Calculated properties

crystal  system  functional  remark  O 1s core-electron binding energy (CEBE) from the adsorbate-free substrate's vacuum level on a scale anchored to one measured line [eV]  O 1s CLS relative to the substrate component [eV]
(101) surface of α-cristobalite SiO2 with a single-silanol density of 4.9 nm⁻²  O atom (in C3H9AlNO; bonded to C and Al; accepting an H bond from O) of the adsorbed product of the step O-AlMe(OiPr)* + NH3 → O-Al(NH2)(OiPr)* + CH4 (earlier: AlMe2(OiPr) monomer binds at O-H and loses Me as CH4), coverage 0.61 per nm²  HSE06 ΔSCF on r2SCAN+rVV10 geometries  its lab check passed, but had no case like this; the product may have lower forms  536.88  -1.07